Simulation summary

With r2SCAN meta-GGA, we obtain for ScW2Mo3 [P4/mmm] an imaginary part of the interband dielectric function at 0.5 eV of 66, an imaginary part of the interband dielectric function at 0.75 eV of 45, an imaginary part of the interband dielectric function at 1 eV of 68, an imaginary part of the interband dielectric function at 1.25 eV of 45, an imaginary part of the interband dielectric function at 1.5 eV of 37 and an imaginary part of the interband dielectric function at 2 eV of 30. Calculations on ScNbFe2 [P4/mmm] with r2SCAN meta-GGA yield an imaginary part of the interband dielectric function at 0.5 eV of 35, an imaginary part of the interband dielectric function at 0.75 eV of 36, an imaginary part of the interband dielectric function at 1 eV of 41, an imaginary part of the interband dielectric function at 1.25 eV of 41, an imaginary part of the interband dielectric function at 1.5 eV of 39 and an imaginary part of the interband dielectric function at 2 eV of 24. Calculations on Pd5Al2Si [Pbam] with r2SCAN meta-GGA yield an imaginary part of the interband dielectric function at 0.5 eV of 101, an imaginary part of the interband dielectric function at 0.75 eV of 61, an imaginary part of the interband dielectric function at 1 eV of 39, an imaginary part of the interband dielectric function at 1.25 eV of 25, an imaginary part of the interband dielectric function at 1.5 eV of 14 and an imaginary part of the interband dielectric function at 2 eV of 12. With r2SCAN meta-GGA, we obtain for Y2Si [Cmcm] an imaginary part of the interband dielectric function at 0.5 eV of 31, an imaginary part of the interband dielectric function at 0.75 eV of 30, an imaginary part of the interband dielectric function at 1 eV of 27, an imaginary part of the interband dielectric function at 1.25 eV of 28, an imaginary part of the interband dielectric function at 1.5 eV of 17 and an imaginary part of the interband dielectric function at 2 eV of 20. With r2SCAN meta-GGA, we obtain for Ta3WB4 [Amm2] an imaginary part of the interband dielectric function at 3 eV of 13 and an imaginary part of the interband dielectric function at 5 eV of 13. Calculations on Sn3Sb [C222] with r²SCAN+rVV10 yield an imaginary part of the interband dielectric function at 0.5 eV of 92, an imaginary part of the interband dielectric function at 0.75 eV of 52, an imaginary part of the interband dielectric function at 1 eV of 53, an imaginary part of the interband dielectric function at 1.25 eV of 58, an imaginary part of the interband dielectric function at 1.5 eV of 40 and an imaginary part of the interband dielectric function at 2 eV of 22. With r2SCAN meta-GGA, we obtain for Ta5Nb4Mo [P4/mmm] an imaginary part of the interband dielectric function at 0.5 eV of 41, an imaginary part of the interband dielectric function at 0.75 eV of 14, an imaginary part of the interband dielectric function at 1 eV of 10, an imaginary part of the interband dielectric function at 1.25 eV of 10, an imaginary part of the interband dielectric function at 1.5 eV of 11 and an imaginary part of the interband dielectric function at 2 eV of 13. With r2SCAN meta-GGA, we obtain for Y2Pt5Cu2Au [P4/mbm] an imaginary part of the interband dielectric function at 3 eV of 16 and an imaginary part of the interband dielectric function at 5 eV of 6.8. With r2SCAN meta-GGA, we obtain for Zr5CuIn4 [P4/mmm] an imaginary part of the interband dielectric function at 0.5 eV of 66, an imaginary part of the interband dielectric function at 0.75 eV of 47, an imaginary part of the interband dielectric function at 1 eV of 34, an imaginary part of the interband dielectric function at 1.25 eV of 23, an imaginary part of the interband dielectric function at 1.5 eV of 17 and an imaginary part of the interband dielectric function at 2 eV of 16. Calculations on YMgAg4Al2 [R-3m] with r2SCAN meta-GGA yield an imaginary part of the interband dielectric function at 3 eV of 14 and an imaginary part of the interband dielectric function at 5 eV of 4.7. With r2SCAN meta-GGA, we obtain for La2In8Ga [P4/mmm] an imaginary part of the interband dielectric function at 0.5 eV of 124, an imaginary part of the interband dielectric function at 0.75 eV of 74, an imaginary part of the interband dielectric function at 1 eV of 56, an imaginary part of the interband dielectric function at 1.25 eV of 41, an imaginary part of the interband dielectric function at 1.5 eV of 32 and an imaginary part of the interband dielectric function at 2 eV of 20. Calculations on Mg2TaRh5B2 [P4/mbm] with r2SCAN meta-GGA yield an imaginary part of the interband dielectric function at 0.5 eV of 58, an imaginary part of the interband dielectric function at 0.75 eV of 36, an imaginary part of the interband dielectric function at 1 eV of 26, an imaginary part of the interband dielectric function at 1.25 eV of 20, an imaginary part of the interband dielectric function at 1.5 eV of 18 and an imaginary part of the interband dielectric function at 2 eV of 17. With r2SCAN meta-GGA, we obtain for LaRhPb [P-62m] an imaginary part of the interband dielectric function at 3 eV of 15 and an imaginary part of the interband dielectric function at 5 eV of 9.8. With r2SCAN meta-GGA, we obtain for CaMg4Cu2 [P4_2/mnm] an imaginary part of the interband dielectric function at 0.5 eV of 107, an imaginary part of the interband dielectric function at 0.75 eV of 74, an imaginary part of the interband dielectric function at 1 eV of 48, an imaginary part of the interband dielectric function at 1.25 eV of 27, an imaginary part of the interband dielectric function at 1.5 eV of 24 and an imaginary part of the interband dielectric function at 2 eV of 12. Calculations on full-Heusler Ru2TiGa with r2SCAN meta-GGA yield an imaginary part of the interband dielectric function at 3 eV of 29 and an imaginary part of the interband dielectric function at 5 eV of 12. With r2SCAN meta-GGA, we obtain for FeZnGe [Pmmm] an imaginary part of the interband dielectric function at 3 eV of 16 and an imaginary part of the interband dielectric function at 5 eV of 12. With r2SCAN meta-GGA, we obtain for CaPtIn6 [P4/mmm] an imaginary part of the interband dielectric function at 0.5 eV of 66, an imaginary part of the interband dielectric function at 0.75 eV of 37, an imaginary part of the interband dielectric function at 1 eV of 26, an imaginary part of the interband dielectric function at 1.25 eV of 27, an imaginary part of the interband dielectric function at 1.5 eV of 26 and an imaginary part of the interband dielectric function at 2 eV of 31. With r2SCAN meta-GGA, we obtain for ScRhP [P-62m] an imaginary part of the interband dielectric function at 3 eV of 17 and an imaginary part of the interband dielectric function at 5 eV of 8.7. Calculations on LaRhCuZn [R3m] with r2SCAN meta-GGA yield an imaginary part of the interband dielectric function at 3 eV of 11 and an imaginary part of the interband dielectric function at 5 eV of 4.8. Calculations on Ta5Al3 [Cmmm] with r2SCAN meta-GGA yield an imaginary part of the interband dielectric function at 0.5 eV of 58, an imaginary part of the interband dielectric function at 0.75 eV of 48, an imaginary part of the interband dielectric function at 1 eV of 39, an imaginary part of the interband dielectric function at 1.25 eV of 32, an imaginary part of the interband dielectric function at 1.5 eV of 29 and an imaginary part of the interband dielectric function at 2 eV of 25. Calculations on Rb2Sc2Bi2S [I4/mmm] with r²SCAN+rVV10 yield an imaginary part of the interband dielectric function at 0.5 eV of 4.0, an imaginary part of the interband dielectric function at 0.75 eV of 4.2, an imaginary part of the interband dielectric function at 1 eV of 4.7, an imaginary part of the interband dielectric function at 1.25 eV of 8.1, an imaginary part of the interband dielectric function at 1.5 eV of 9.1 and an imaginary part of the interband dielectric function at 2 eV of 7.3. With r2SCAN meta-GGA, we obtain for Ba2Au3Sn6 [P-62m] an imaginary part of the interband dielectric function at 3 eV of 17 and an imaginary part of the interband dielectric function at 5 eV of 4.6. Calculations on CuAuAl2 [Pmm2] with r2SCAN meta-GGA yield an imaginary part of the interband dielectric function at 3 eV of 15 and an imaginary part of the interband dielectric function at 5 eV of 5.3. Calculations on Sr2PdAu4Ga3 [P-4m2] with r2SCAN meta-GGA yield an imaginary part of the interband dielectric function at 0.5 eV of 91, an imaginary part of the interband dielectric function at 0.75 eV of 44, an imaginary part of the interband dielectric function at 1 eV of 27, an imaginary part of the interband dielectric function at 1.25 eV of 22, an imaginary part of the interband dielectric function at 1.5 eV of 19 and an imaginary part of the interband dielectric function at 2 eV of 14.